DFT results

LiNiPO4 (space group Pc)
functional: r2SCAN+U
formation energy from the elements: -2.17 eV/atom